We ran PBEsol+D3(BJ) on RbCdSb [P63/mmc] (remark: doubtful: it relaxed to a cell whose proportions differ from the given one's by over 8%) and found that its direction-averaged hole mass mh (harmonic mean) is 0.048 m_e.

We ran optB88-vdW on VIr2Rh [P4/mmm, No. 123] ((110) in-plane biaxial strain of -2%) and found that its volume per atom is 13.6 Å³/atom.

When MoRuIrO6 [P3m1, No. 156] ((0001) in-plane biaxial strain of +1%) is calculated with GGA-PBEsol, the volume per atom is 9.6 Å³/atom.

When MgHgZnCdTe4 [Cm, No. 8] ((010) in-plane biaxial strain of -3%) is calculated with SevenNet-l3i5 (machine-learned potential), the energy relative to the unstrained structure is 9.516 meV per atom and the average in-plane normal stress (+ tensile, − compressive) is -1.413 GPa.

We ran GGA-PBEsol on MgP4 [P21/c] and found that its lowest optical phonon frequency at Γ (imaginary shown as negative) is 122.6 cm^-1, its direction-averaged lattice contribution to the thermal conductivity at 300 K is 7.474 W/m·K and its average lattice thermal conductivity of the isotopically pure crystal at 300 K is 7.539 W/m·K.

We ran HSE on Ba4Au2AsP [P2/m] and found that its theoretical smallest direct gap is 1.090 eV.

We ran r2SCAN+D3(BJ) on InGaSTe [P-3m1, No. 164] ((0001) in-plane biaxial strain of -0.5%) and found that its volume per atom is 27.9 Å³/atom.

When ordered Sn0.125Ge0.75Si0.125 [P3m1, No. 156] is calculated with GGA-PBEsol (remark: without LO-TO splitting), the highest-frequency Γ mode without LO–TO splitting is 359 cm^-1.

When MgCdSc8Zr2 [I4/mmm, No. 139] is calculated with HSE, the volume per atom is 23.9 Å³/atom.

We ran rigid-ion Morse (force field) on Sr3GeO5 [P-43m, No. 215] (under an applied pressure of 20 GPa) and found that its volume per atom is 14.5 Å³/atom.

We ran DFT-LDA on SnP (tin monophosphide) [R3m, No. 160] (remark: doubtful: it includes the strain energy of another functional's geometry) and found that its enthalpy of formation is 0.06 eV/atom.

When Ga3AlN2Sb2 [P3m1, No. 156] is calculated with r²SCAN, the volume per atom is 18.4 Å³/atom.

We ran DFT-LDA on PCl3 (phosphorus trichloride) [P63, No. 173] (remark: without LO-TO splitting) and found that its highest-frequency Γ mode without LO–TO splitting is 492 cm^-1.

When NbZr3N4 [Pmmm] (on the lattice of HfZr3N4) is calculated with HSE12s, the theoretical bandgap is 0.00 eV.

When LiNaAg2Se2 [P-3m1, No. 164] is calculated with M05-2X, the theoretical smallest direct gap is 3.644 eV.

We ran HSE03 on NbVAu2 [P4/mmm, No. 123] ((110) in-plane biaxial strain of +1.5%) (remark: without LO-TO splitting) and found that its highest-frequency Γ mode without LO–TO splitting is 199 cm^-1.